Crystal	Symmetry	System	Method	Remark	ΔEf [eV per atom]	measured
Ca1 In2 O4	Fd-3m	-	DFT-r2SCAN	-	-2.25	-
Sc0.75Ti0.25Pd2In	Fm-3m	random-alloy phase	DFT-r2SCAN	-	-0.82	-
ZnSn0.5Ge0.5As2	I-42d	random-alloy phase	r2SCAN+rVV10	-	-0.23	-
Cd1 Cu2 Ge1 S1 Se3	Cm	-	DFT-r2SCAN	-	-0.44	-
CdS0.375Te0.625	P63mc	random alloy	r2SCAN+rVV10	-	-0.59	-
Cd0.75Mg0.25SiAs2	I-42d	random-alloy phase	DFT-r2SCAN	-	-0.26	-
Ti0.476Hf0.524Te2	P-3m1	random-alloy phase	r2SCAN+rVV10	-	-0.90	-
In0.75Ga0.25Se	R3m	random-alloy phase	r2SCAN+rVV10	-	-0.65	-
Y4AlN3	P63/mmc	-	DFT-r2SCAN	-	-1.51	-
Ag1 As1 F7	Pnma	-	DFT-r2SCAN	-	-1.97	-
B1 Ca3 N3	P4/mmm	-	DFT-r2SCAN	-	-1.27	-
AgGaTe0.5S1.5	I-42d	random-alloy phase	r2SCAN+rVV10	-	-0.51	-
Ge4 Ni3 Os1 Pm2	P-4m2	-	DFT-r2SCAN	-	-0.66	-
Cd0.629Zn0.371Se	F-43m	random-alloy phase	r2SCAN+rVV10	-	-0.75	-
ScAg3Au	I4/m	random-alloy phase	DFT-r2SCAN	-	-0.32	-
In2ZrI4Cl2	C2/m	-	r2SCAN+rVV10	-	-1.11	-
AgGa0.367In0.633O2	R-3m	random-alloy phase	DFT-r2SCAN	-	-1.29	-
GdTi0.5Cr0.5O3	Pnma	random alloy	r2SCAN+U	-	-3.35	-
B2 CoGa	Pm-3m	-	DFT-r2SCAN	-	-0.19	formation enthalpy = -71 kJ/mol (B2)
Zr0.95Sn0.05O2	P2_1/c	random-alloy phase	DFT-r2SCAN	-	-3.64	-
WS0.5Se1.5	P6_3/mmc	random-alloy phase	r2SCAN+rVV10	-	-0.69	-
Cd0.875Sn0.125S	P6_3mc	random-alloy phase	r2SCAN+rVV10	The cell didn't keep the structure that is given, since its atoms moved up to 1.8 Å from their sites, so its values are those of a distorted form	-0.70	-
Ca2.5Sr2.5Si3	I4/mcm	random-alloy phase	DFT-r2SCAN	-	-0.51	-
Y1.5Bi0.5Ir2O7	Fd-3m	random-alloy phase	DFT-r2SCAN	-	-2.01	-
rhombohedral Pb3(PO4)2	-	-	r2SCAN+rVV10	-	-2.10	Pb3(PO4)2 (hexagonal): formation enthalpy = -2655 kJ/mol
Sr0.25Ba0.75Cu2Ga	R-3m	random-alloy phase	DFT-r2SCAN	-	-0.26	-
Zn1.8Mg0.2PN3	Cmc2_1	random-alloy phase	DFT-r2SCAN	-	-0.60	-
Ba1 Cu1 P3 Si2	P2_1/m	-	DFT-r2SCAN	-	-0.58	-
B0.923Al0.077As	F-43m	random-alloy phase	DFT-r2SCAN	-	-0.08	-
Sn3 Te4	R-3m	-	r2SCAN+rVV10	-	-0.25	-
Al2 As4 Ca3	C2/c	-	DFT-r2SCAN	-	-1.15	-
As1 Cu1 Ge1 Te1	R3m	-	r2SCAN+rVV10	-	-0.04	-